First-principles data

formula	symmetry	case	functional	remark	enthalpy of formation [eV per atom]	expt.
CdHg3Se3S	#160	-	mBEEF	-	-0.3	-
YSc5S6	C2/m	-	PET-MAD-S 1.6 (machine-learned potential)	-	-2.2	-
KSnBr3	Cmcm	-	PET-OMAD-S (machine-learned potential)	-	-1.3	-
Hf3Fe2In	#123	-	DFT-PBEsol	-	-0.3	-
MnCo2Fe3	#164	-	DFT (LDA)	-	0.1	-
V4AuC2S	P-6m2	-	r2SCAN-L	doubtful: it includes the strain energy of another functional's geometry	-0.6	-
Mg4CuSe5	Immm	-	DFT (LDA)	doubtful: it includes the strain energy of another functional's geometry	-1.0	-
BaVNiAs2	I-4m2	-	DFT (r2SCAN)	-	-0.9	-
SrCaSiGeN2	Pm	-	N12	-	-0.6	-
Ga4Al4As6BiSb	Pm	-	AM05	doubtful: it includes the strain energy of another functional's geometry	-0.2	-
SrV2O6	C2/m	-	MS0	doubtful: it includes the strain energy of another functional's geometry	-2.7	-
Ti3NbIr4Co4	#44	-	DFT-PBEsol	-	-0.6	-
Ba5Co5O14	#164	-	WC	doubtful: it includes the strain energy of another functional's geometry	-2.1	-
Sr2SbAsO6	#12	-	hybrid DFT (HSE06)	-	-2.0	-
Sc5As3Se3	Pmm2	-	DFT (r2SCAN)	-	-1.3	-
Cd4ZnSeTe4	R3m	-	DFT (LDA)	doubtful: it includes the strain energy of another functional's geometry	-0.3	-
LaLuRh5B4	#42	-	DFT (LDA)	doubtful: it includes the strain energy of another functional's geometry	-0.7	-
BaAu2GaAl	#119	-	PET-OMAD-S (machine-learned potential)	-	-0.6	-
SnGe3Si3C	#6	-	SevenNet-l3i5 (machine-learned potential)	-	0.3	-
Li2PdI6	P-31m	sheet, 1 layer	r2SCAN+D3(BJ)	-	-0.9	-
LiCaBi	#62	-	mBEEF	doubtful: it includes the strain energy of another functional's geometry	-0.9	-
rhombohedral nickel subselenide	#155	-	MS1	doubtful: it includes the strain energy of another functional's geometry	-0.2	formation enthalpy = -179.5 kJ/mol (298.15 K, direct reaction calorimetry)
Li2CuTaTe4	P-42m	-	hybrid DFT (HSE06)	-	-0.7	-
BaHOBr	#62	-	SevenNet-l3i5 (machine-learned potential)	-	-2.0	-